Relaxed structures from a DFT study of interstitial O near the interface of amorphous ZrO2 on amorphous Al2O3

They can include metastable forms and reference structures, such as a clean host or a free molecule. Learned potentials proposed many of the starting structures, and made any amorphous part.

A periodic cell (Al52O159Zr40, charge +1, net moment 1 μB), relaxed in r2SCAN:
251
Lattice="11 0 0 0 11 0 0 0 23.5601" pbc="T T T"
Al 3.275 7.125 0.106
O 0.704 4.516 0.151
Zr 0.021 6.561 0.151
Zr 4.636 2.25 0.427
Zr 1.119 9.463 0.38
O 9.606 3.092 0.521
O 7.088 7.255 0.495
O 2.321 0.143 0.585
O 3.727 5.403 0.561
Zr 8.138 1.77 0.808
O 10.106 8.289 1.045
Zr 8.048 8.91 1.054
Zr 4.489 9.974 1.058
O 1.665 7.542 1.275
O 4.376 7.759 1.439
O 8.597 10.926 1.444
O 7.429 4.986 1.583
O 0.851 1.931 1.681
O 6.317 9.796 1.774
Zr 5.344 5.78 1.888
O 4.341 1.069 2.001
O 5.007 3.66 2.005
O 10.207 5.862 2.119
Zr 0.001 3.799 2.155
O 0.779 9.795 2.399
O 6.972 1.607 2.598
O 3.351 9.862 2.737
Zr 2.095 0.584 2.775
O 1.621 4.311 3.067
Zr 10.646 8.04 3.051
O 8.503 8.923 3.12
Zr 2.972 7.921 3.262
Zr 8.291 5.333 3.377
O 3.937 6.134 3.392
O 6.647 6.69 3.382
Zr 7.431 10.769 3.441
Zr 5.192 2.374 3.59
O 9.491 3.589 3.574
O 1.251 7.046 3.91
O 3.319 1.569 4.139
O 9.069 0.721 4.24
O 6.947 3.92 4.22
O 9.381 6.944 4.402
O 0.995 0.731 4.488
O 6.059 9.569 4.474
Zr 2.648 4.991 4.604
O 4.4 3.902 4.695
Zr 7.448 7.937 4.881
Zr 8.357 2.505 5.034
O 10.909 8.957 4.956
O 6.484 1.446 5.17
O 3.434 8.364 5.191
Zr 10.425 10.815 5.527
O 1.804 3.386 5.643
O 7.489 5.984 5.737
O 8.491 9.63 5.675
Zr 2.361 1.415 5.985
Zr 5.807 4.744 5.98
O 1.542 5.907 6.148
Zr 10.85 7.133 6.057
Zr 4.778 9.452 6.159
O 4.17 0.426 6.341
O 10.06 1.999 6.299
O 10.135 5.158 6.296
O 4.116 5.88 6.462
O 7.657 3.456 6.727
O 6.493 8.319 6.681
O 1.346 10.849 6.798
O 4.836 3.244 7.195
Zr 0.693 4.097 7.186
Zr 5.792 1.431 7.428
O 1.059 8.097 7.42
Zr 8.45 5.24 7.555
Zr 2.827 6.92 7.63
Zr 7.834 9.681 7.595
O 9.967 10.454 7.587
O 7.821 0.803 7.651
O 9.34 7.32 7.671
O 1.571 2.321 7.936
O 6.376 5.321 7.998
O 3.739 8.751 7.97
O 5.846 10.372 7.965
Zr 9.593 1.602 8.263
O 9.978 3.743 8.445
Zr 0.797 9.874 8.45
O 1.511 5.429 8.518
O 4.034 1.022 8.983
Zr 5.05 4.225 9.015
O 6.187 2.463 9.228
O 3.99 6.138 9.448
O 0.039 0.724 9.546
O 8.459 9.318 9.522
Zr 4.337 10.021 9.546
O 8.56 5.593 9.597
Zr 2.234 1.761 9.817
O 3.189 3.67 9.794
Zr 9.447 7.434 9.911
O 2.219 10.433 9.867
O 8.97 2.159 10.14
O 1.996 7.497 10.07
O 5.878 8.492 10.136
O 0.103 8.655 10.071
Zr 2.057 5.323 10.46
O 0.817 3.686 10.635
Zr 9.6 4.059 10.627
O 5.769 10.92 10.813
Zr 5.552 1.891 11.081
O 5.554 4.12 11.064
O 10.668 6.048 11.072
Zr 4.709 7.174 11.084
Zr 7.326 9.65 11.213
O 3.675 8.906 11.348
Zr 10.166 0.897 11.481
O 3.654 1.639 11.503
O 8.495 7.869 11.624
Zr 1.56 8.985 11.625
O 1.262 1.448 11.806
O 8.176 0.393 11.915
O 3.187 6.084 12.097
O 8.267 4.443 12.15
O 6.276 6.53 12.228
O 10.188 2.767 12.308
Al 6.556 4.767 12.301
O 10.921 10.107 12.262
Al 0.899 3.2 12.386
O 6.401 2.152 12.918
Al 10.777 6.292 12.856
Al 2.688 1.251 12.975
O 1.107 7.494 13.02
O 0.727 4.83 13.182
Al 7.608 7.362 13.158
O 6.976 9.103 13.175
O 2.114 10.411 13.349
Al 8.048 1.359 13.509
O 2.278 2.985 13.528
O 9.131 6.315 13.688
O 9.743 0.715 13.821
Al 2.744 6.619 13.784
O 4.177 0.662 13.878
Al 0.273 10.661 14.006
O 6.646 4.644 14.061
Al 8.429 4.567 14.165
O 3.534 8.205 14.153
Al 5.561 1.567 14.403
O 8.613 2.826 14.44
Al 3.545 10.017 14.461
O 4.395 5.895 14.594
O 6.966 0.492 14.696
O 0.869 1.235 14.807
Al 1.544 4.082 14.849
Al 6.835 9.723 14.842
O 6.786 7.321 14.915
Al 10.199 2.124 15.011
O 1.976 5.825 15.242
Al 4.91 7.56 15.177
Al 5.404 4.657 15.291
O 10.816 3.842 15.433
O 5.163 9.507 15.435
O 10.821 9.663 15.389
O 5.187 2.877 15.534
O 8.219 9.194 15.811
O 8.436 5.214 15.972
O 2.969 10.757 15.982
Al 8.206 7.33 16.102
Al 2.007 1.269 16.175
O 2.337 3.12 16.2
O 9.612 1.222 16.428
O 9.988 7.092 16.39
Al 9.314 10.43 16.529
Al 10.245 5.181 16.605
Al 0.056 8.481 16.692
O 4.329 7.363 16.844
Al 2.257 6.272 16.978
O 5.838 4.888 17.058
Al 4.305 10.327 17.193
Al 5.467 2.458 17.295
O 1.633 7.933 17.332
O 5.182 0.799 17.37
O 7.226 2.848 17.509
Al 7.634 4.648 17.495
O 0.732 5.466 17.529
O 0.972 1.167 17.594
Al 8.509 1.667 17.711
O 7.352 7.17 17.675
O 10.316 9.701 17.814
O 7.995 10.993 17.78
Al 2.47 3.458 17.965
Al 5.613 7.649 18.003
O 2.38 1.519 18.073
O 9.584 4.355 18.098
O 3.182 5.202 18.053
O 5.55 9.383 18.187
O 2.989 10.09 18.469
O 4.32 3.154 18.564
Al 4.882 4.99 18.627
Al 2.147 8.646 18.883
Al 6.934 10.208 18.908
O 1.171 3.554 19.204
Al 0.125 5.054 19.233
O 7.609 5.104 19.233
O 9.117 2.048 19.295
O 5.303 6.595 19.357
Al 8.017 6.931 19.447
Al 10.738 10.425 19.393
O 9.754 6.809 19.636
Al 2.689 0.414 19.663
O 7.676 8.811 19.705
Al 8.806 3.822 19.763
O 0.672 8.976 19.797
O 0.915 0.557 20.034
O 1.134 6.239 20.16
O 3.054 7.919 20.183
O 6.696 0.401 20.271
O 5.341 4.421 20.411
O 2.777 1.985 20.537
Al 1.024 2.304 20.455
O 9.445 10.782 20.532
Al 3.984 3.211 20.584
Al 0.009 7.553 20.579
Al 8.26 1.265 20.696
O 10.228 4.242 20.745
O 3.774 10.592 20.86
O 7.83 3.025 21.045
Al 2.69 6.306 21.014
Al 5.71 6.066 21.166
O 7.277 6.919 21.175
O 2.991 4.524 21.356
Al 7.267 8.656 21.42
Al 3.992 8.828 21.427
Al 5.315 0.258 21.486
O 5.077 2.214 21.605
O 5.692 9.336 21.737
Al 6.384 3.444 21.853
O 4.327 6.944 21.948
O 0.433 2.432 22.135
O 0.058 8.066 22.286
Al 9.538 10.615 22.284
O 8.455 0.989 22.478
Al 10.316 3.858 22.555
O 6.35 5.055 22.587
O 8.424 9.277 22.591
O 1.942 6.347 22.662
O 9.39 5.502 22.949
Al 2.473 4.54 23.123
O 3.114 8.911 23.068
O 0.047 10.958 23.09
O 5.14 0.349 23.259
Al 1.255 1.527 23.508
O 6.588 2.704 23.517
O 2.749 2.771 23.455
Al 7.716 5.707 23.504

A periodic cell (Al52O159Zr40, charge -1, net moment 1 μB), relaxed in r2SCAN:
251
Lattice="11 0 0 0 11 0 0 0 23.5601" pbc="T T T"
O 0.71 4.45 0.121
Zr 0.052 6.5 0.249
Zr 1.166 9.478 0.274
O 2.365 0.148 0.435
Zr 4.633 2.273 0.432
O 3.992 5.326 0.362
O 6.899 7.221 0.426
O 9.608 3.036 0.52
Zr 8.113 1.735 0.742
Zr 4.419 9.992 0.976
O 9.766 8.02 1.091
Zr 7.91 8.867 1.067
O 4.282 7.71 1.359
O 8.502 10.884 1.372
O 7.459 5.005 1.521
O 1.285 7.725 1.537
O 0.909 1.917 1.609
O 6.186 9.774 1.797
Zr 5.409 5.763 1.851
O 4.269 1.049 1.966
O 5.008 3.647 2.024
O 10.219 5.652 2.092
Zr 0.009 3.739 2.177
O 0.538 10.036 2.212
O 6.897 1.613 2.465
O 3.15 9.796 2.571
Zr 2.043 0.594 2.744
Zr 10.65 8.26 2.941
O 1.662 4.282 3.055
O 8.459 9.026 3.127
Zr 2.963 7.853 3.198
Zr 8.358 5.353 3.324
O 3.952 6.083 3.343
O 6.724 6.729 3.316
Zr 7.381 10.831 3.418
Zr 5.189 2.342 3.596
O 9.527 3.575 3.628
O 1.205 7.064 3.968
O 3.311 1.55 4.128
O 9.046 0.726 4.217
O 6.983 3.958 4.204
O 9.442 6.992 4.303
O 0.98 0.765 4.465
O 6.084 9.618 4.484
Zr 2.727 4.89 4.601
O 4.449 3.851 4.761
Zr 7.497 7.97 4.859
O 10.983 9.075 4.852
O 6.522 1.433 5.027
O 3.469 8.428 5.044
Zr 8.351 2.527 5.051
Zr 10.389 10.864 5.546
O 1.773 3.362 5.646
O 7.535 6.033 5.733
O 8.554 9.58 5.731
Zr 0.132 7.158 5.781
Zr 2.361 1.398 5.995
Zr 5.88 4.753 6.028
O 1.715 5.867 6.136
Zr 4.785 9.448 6.148
O 4.196 0.428 6.336
O 10.052 1.982 6.306
O 10.234 5.415 6.453
O 4.227 5.929 6.484
O 6.462 8.312 6.63
O 7.759 3.539 6.716
O 1.329 10.854 6.774
O 4.935 3.23 7.245
Zr 0.726 4.13 7.236
O 1.046 8.046 7.388
O 7.789 0.798 7.637
Zr 5.759 1.368 7.593
Zr 8.473 5.367 7.6
O 9.962 10.477 7.611
Zr 2.905 6.874 7.717
Zr 7.859 9.552 7.652
O 8.932 7.547 7.903
O 3.703 8.751 7.943
O 1.599 2.349 7.955
O 6.426 5.292 8.032
O 5.838 10.303 8.004
Zr 9.546 1.61 8.285
Zr 0.76 9.851 8.44
O 10.022 3.752 8.45
O 1.556 5.437 8.547
O 3.964 0.997 8.94
Zr 5.116 4.176 9.094
O 6.154 2.368 9.361
O 4.116 6.046 9.461
O 0.034 0.777 9.568
O 8.6 5.593 9.633
O 8.46 9.53 9.638
Zr 4.296 10.043 9.559
O 3.22 3.642 9.797
O 2.173 10.435 9.843
Zr 2.217 1.784 9.856
Zr 9.419 7.515 9.961
O 0.071 8.706 10.021
O 8.944 2.189 10.148
O 5.792 8.513 10.175
O 2.314 7.427 10.255
Zr 2.137 5.34 10.505
Zr 9.62 4.084 10.647
O 0.852 3.719 10.716
O 5.735 10.976 10.783
O 10.641 6.085 11.117
Zr 4.474 7.297 11.113
O 5.561 4.03 11.158
Zr 7.254 9.707 11.228
Zr 5.582 1.901 11.333
Zr 10.142 0.896 11.505
Zr 1.54 8.985 11.549
O 3.666 9.142 11.461
O 3.643 1.663 11.587
O 8.397 7.888 11.612
O 1.245 1.469 11.89
O 8.149 0.448 12.012
O 8.221 4.456 12.175
O 3.21 5.918 12.209
O 6.152 6.574 12.212
O 10.15 2.786 12.303
Al 6.508 4.853 12.317
O 10.873 10.093 12.282
Al 0.861 3.215 12.472
Al 10.766 6.322 12.891
O 1.121 7.513 12.981
Al 2.682 1.259 13.076
Al 7.532 7.362 13.12
O 6.367 2.06 13.166
O 6.944 9.11 13.171
O 0.642 4.827 13.277
O 2.063 10.423 13.37
Al 8.063 1.382 13.617
O 2.151 2.936 13.736
O 9.086 6.351 13.688
Al 2.704 6.64 13.805
O 9.844 0.777 13.867
O 4.165 0.605 13.956
O 3.643 8.162 14.007
Al 0.274 10.621 14.031
Al 8.389 4.559 14.14
O 6.609 4.665 14.068
Al 3.549 9.928 14.339
O 8.691 2.844 14.533
O 4.3 5.882 14.67
O 7.096 0.429 14.822
Al 5.529 1.384 14.758
Al 6.885 9.674 14.826
Al 1.554 4.233 14.941
O 6.778 7.272 14.875
Al 10.289 2.086 15.142
Al 4.938 7.526 15.148
O 0.898 1.058 15.169
O 1.78 6.053 15.221
Al 5.354 4.673 15.292
O 5.222 9.466 15.373
O 10.79 9.616 15.428
O 5.11 2.95 15.515
O 10.927 3.763 15.606
O 8.233 9.095 15.772
O 8.416 5.194 15.946
Al 8.251 7.227 16.013
O 2.946 10.275 15.95
O 10.02 7.006 16.307
O 9.66 1.143 16.52
O 2.535 4.154 16.505
Al 9.258 10.34 16.519
Al 1.728 0.375 16.562
Al 10.224 5.141 16.649
Al 0.087 8.372 16.694
O 5.162 0.823 16.75
O 4.5 7.404 16.842
Al 4.447 10.206 16.994
O 5.829 4.919 17.068
Al 2.182 6.01 17.057
Al 5.38 2.486 17.224
O 1.667 7.793 17.324
O 7.143 2.809 17.523
Al 7.622 4.633 17.497
O 2.369 1.498 17.749
Al 8.463 1.653 17.688
O 0.585 5.544 17.702
O 7.483 7.136 17.652
O 0.93 10.262 17.745
O 7.943 10.981 17.738
O 9.999 9.388 17.865
Al 2.436 3.235 17.983
O 9.447 4.247 18.031
Al 5.771 7.685 17.967
O 5.665 9.439 18.12
O 3.197 10.164 18.411
O 4.284 3.217 18.479
Al 4.907 5.068 18.631
O 3.179 5.573 18.671
Al 2.092 8.795 18.707
Al 7.023 10.166 18.939
O 1.088 3.55 19.134
O 9.124 1.988 19.26
O 7.617 5.09 19.27
O 5.519 6.655 19.346
Al 10.779 10.352 19.297
Al 0.097 5.115 19.366
Al 2.667 0.524 19.472
Al 8.072 6.896 19.46
Al 8.788 3.759 19.724
O 9.809 6.745 19.731
O 7.702 8.758 19.713
O 0.877 0.632 19.876
O 0.69 8.95 19.859
O 3.064 8.004 19.977
O 6.694 0.392 20.23
O 2.739 2.079 20.33
Al 0.949 2.329 20.403
O 5.321 4.438 20.353
O 1.112 6.197 20.396
Al 2.87 6.218 20.415
O 9.466 10.717 20.48
Al 3.949 3.274 20.566
Al 8.281 1.218 20.657
O 10.201 4.155 20.734
Al 0.055 7.563 20.695
O 3.708 10.687 20.788
O 7.789 2.953 20.968
Al 5.818 6.05 21.094
O 7.372 6.917 21.235
O 2.964 4.571 21.317
Al 3.936 8.887 21.253
Al 5.272 0.287 21.428
Al 7.235 8.646 21.419
O 5.032 2.223 21.532
O 5.643 9.351 21.605
O 4.35 6.924 21.72
Al 6.375 3.408 21.796
O 0.441 2.406 22.1
Al 9.533 10.556 22.246
O 8.483 0.961 22.42
O 0.084 8.116 22.401
O 6.429 5.018 22.477
Al 10.324 3.839 22.573
O 8.355 9.279 22.604
O 9.415 5.484 22.927
O 1.98 6.379 22.979
O 3.163 8.872 22.958
O 0.048 10.931 23.023
Al 2.495 4.601 23.073
O 5.153 0.361 23.21
Al 1.306 1.543 23.443
O 2.777 2.8 23.383
Al 7.728 5.744 23.423
Al 3.566 7.049 23.376
O 6.568 2.69 23.45

A periodic cell (Al52O159Zr40), relaxed in r2SCAN:
251
Lattice="11 0 0 0 11 0 0 0 23.5601" pbc="T T T"
O 0.715 4.465 0.142
Zr 0.062 6.508 0.312
Zr 1.196 9.503 0.267
Zr 4.624 2.274 0.42
O 4.047 5.344 0.353
O 6.865 7.191 0.449
O 2.406 0.165 0.457
O 9.616 3.046 0.548
Zr 8.109 1.772 0.839
Zr 4.447 10.013 1.014
O 8.752 10.839 1.001
Zr 7.869 8.851 1.097
O 9.708 7.959 1.166
O 4.297 7.745 1.371
O 7.461 4.99 1.536
O 0.932 1.929 1.629
O 1.267 7.778 1.558
O 6.252 9.884 1.833
Zr 5.414 5.773 1.86
O 4.303 1.053 1.976
O 5.007 3.636 2.04
O 10.216 5.619 2.113
Zr 0.04 3.737 2.209
O 0.553 10.079 2.236
O 6.956 1.517 2.552
O 3.176 9.809 2.611
Zr 2.069 0.608 2.757
Zr 10.643 8.347 2.958
O 1.682 4.32 3.074
O 8.462 9.115 3.136
Zr 2.952 7.869 3.227
Zr 8.386 5.357 3.322
O 3.953 6.1 3.348
O 6.745 6.756 3.31
Zr 5.209 2.332 3.586
O 9.544 3.59 3.651
Zr 7.342 10.782 3.659
O 1.162 7.146 3.975
O 3.343 1.544 4.142
O 9.082 0.786 4.18
O 6.985 3.935 4.195
O 9.413 7.023 4.303
O 1.001 0.79 4.477
O 5.984 9.522 4.489
Zr 2.766 4.888 4.631
O 4.469 3.827 4.762
Zr 7.481 7.933 4.872
O 10.888 9.092 4.919
Zr 8.364 2.544 5.049
O 6.536 1.393 5.102
O 3.419 8.388 5.103
Zr 10.394 10.923 5.529
O 8.387 9.758 5.645
O 1.802 3.356 5.654
O 7.531 6.006 5.714
Zr 0.099 7.16 5.79
Zr 2.392 1.396 6.012
Zr 5.881 4.725 6.029
O 1.689 5.866 6.114
Zr 4.759 9.408 6.189
O 4.204 0.393 6.34
O 10.054 2.009 6.318
O 10.217 5.384 6.419
O 4.204 5.892 6.45
O 6.477 8.285 6.649
O 7.745 3.528 6.724
O 1.34 10.861 6.773
O 4.926 3.209 7.244
Zr 0.714 4.12 7.214
O 1.057 8.044 7.376
Zr 5.773 1.361 7.583
Zr 8.472 5.352 7.586
Zr 7.852 9.574 7.629
O 9.95 10.465 7.565
O 7.797 0.802 7.694
Zr 2.887 6.862 7.688
O 8.975 7.554 7.821
O 1.578 2.342 7.957
O 6.419 5.286 8.022
O 3.716 8.72 7.968
O 5.846 10.293 8.002
Zr 9.556 1.615 8.298
Zr 0.746 9.851 8.414
O 10.011 3.761 8.454
O 1.551 5.427 8.525
O 3.962 0.989 8.924
Zr 5.12 4.158 9.091
O 6.162 2.361 9.362
O 4.116 6.03 9.439
O 0.017 0.75 9.56
O 8.599 5.608 9.612
O 8.467 9.508 9.611
Zr 4.304 10.043 9.56
Zr 2.228 1.778 9.841
O 3.22 3.631 9.776
O 2.171 10.42 9.827
Zr 9.424 7.52 9.915
O 0.085 8.673 9.982
O 8.974 2.199 10.17
O 2.32 7.411 10.24
O 5.816 8.504 10.168
Zr 2.154 5.333 10.477
Zr 9.614 4.1 10.647
O 0.859 3.729 10.711
O 5.737 10.962 10.783
O 10.642 6.06 11.101
Zr 4.487 7.287 11.08
O 5.535 4.021 11.161
Zr 7.272 9.698 11.212
Zr 5.608 1.887 11.341
O 3.683 9.126 11.432
Zr 10.144 0.919 11.516
Zr 1.557 8.988 11.496
O 3.663 1.658 11.575
O 8.42 7.87 11.581
O 1.259 1.482 11.867
O 8.129 0.471 11.979
O 8.179 4.433 12.158
O 3.232 5.913 12.195
O 6.154 6.588 12.222
O 10.89 10.094 12.203
O 10.187 2.826 12.344
Al 6.475 4.861 12.309
Al 0.9 3.222 12.455
Al 10.77 6.311 12.853
Al 2.693 1.236 13.05
O 1.122 7.503 12.959
Al 7.568 7.359 13.095
O 6.341 2.024 13.197
O 7.037 9.118 13.167
O 0.761 4.873 13.29
O 2.096 10.409 13.285
Al 8.027 1.333 13.618
O 9.093 6.303 13.651
O 9.828 0.706 13.829
O 2.14 2.905 13.761
Al 2.684 6.646 13.767
O 4.148 0.592 13.96
O 3.648 8.143 13.981
Al 0.307 10.533 13.968
Al 8.348 4.532 14.113
O 6.561 4.678 14.065
Al 3.552 9.912 14.306
O 8.666 2.818 14.484
O 4.201 5.856 14.724
O 7.095 0.382 14.846
Al 5.513 1.33 14.786
Al 6.926 9.611 14.846
Al 1.513 4.222 14.912
O 6.818 7.338 14.882
O 0.855 0.959 15.141
Al 10.274 2.045 15.051
Al 4.931 7.527 15.142
O 0.089 9.278 15.173
Al 5.303 4.64 15.29
O 1.625 6.294 15.295
O 5.23 9.454 15.336
O 5.085 2.917 15.535
O 10.908 3.729 15.537
O 8.345 9.135 15.821
Al 0.534 7.781 15.934
O 2.906 10.193 15.917
O 8.355 5.166 15.952
Al 8.292 7.228 16.034
O 10.045 6.87 16.203
O 9.605 1.198 16.442
Al 1.693 0.299 16.537
O 2.433 4.227 16.499
Al 10.13 4.971 16.647
Al 9.157 10.473 16.618
O 5.082 0.755 16.725
O 4.531 7.479 16.837
O 5.806 4.951 17.039
Al 4.394 10.117 16.991
Al 5.313 2.393 17.237
Al 2.099 5.948 17.189
Al 7.542 4.493 17.443
O 1.656 7.7 17.356
O 7.024 2.726 17.604
O 0.778 10.128 17.638
O 2.281 1.487 17.696
Al 8.596 1.849 17.728
O 7.523 7.244 17.655
O 7.987 0.084 17.827
O 9.29 3.763 17.799
O 0.427 5.458 17.764
O 10.344 10.125 17.944
Al 2.401 3.207 17.966
Al 5.803 7.718 17.965
O 5.664 9.47 18.143
O 4.223 3.235 18.404
O 3.089 10.15 18.355
Al 4.867 5.077 18.589
O 3.138 5.589 18.694
Al 1.955 8.805 18.688
Al 7.004 10.23 18.953
O 7.795 5.118 19.131
O 1.119 3.584 19.179
O 5.509 6.648 19.302
Al 2.687 0.511 19.444
O 9.217 1.899 19.378
Al 8.134 6.929 19.418
Al 0.173 5.174 19.506
Al 8.819 3.71 19.697
O 7.798 8.845 19.684
Al 10.673 10.484 19.711
O 9.856 6.765 19.775
O 0.917 0.66 19.899
O 0.599 9.007 19.899
O 2.998 8.052 19.971
O 6.675 0.431 20.253
O 2.787 2.088 20.279
O 5.325 4.448 20.285
Al 1.002 2.353 20.432
O 1.149 6.263 20.487
Al 2.911 6.272 20.452
Al 3.961 3.305 20.592
Al 8.262 1.223 20.733
O 10.196 4.189 20.72
Al 0.049 7.61 20.775
O 3.716 10.713 20.762
O 9.41 10.752 20.836
O 7.748 2.987 20.901
Al 5.83 6.058 21.046
O 7.364 6.947 21.135
Al 3.926 8.92 21.217
O 2.971 4.592 21.338
Al 5.275 0.287 21.433
Al 7.259 8.677 21.367
O 5.645 9.352 21.536
O 5.027 2.269 21.593
O 4.339 6.924 21.68
Al 6.407 3.405 21.848
O 0.453 2.441 22.107
O 6.465 5.045 22.429
O 8.323 1.117 22.49
O 0.108 8.132 22.479
Al 10.327 3.858 22.602
O 8.28 9.233 22.649
Al 9.345 10.682 22.702
O 9.421 5.494 22.942
O 3.194 8.894 22.947
Al 2.509 4.622 23.099
O 2.007 6.394 23.058
O 0.077 10.989 23.068
O 5.157 0.355 23.209
O 2.773 2.82 23.396
Al 7.734 5.735 23.449
Al 3.603 7.077 23.375
Al 1.289 1.535 23.46
O 6.568 2.751 23.527
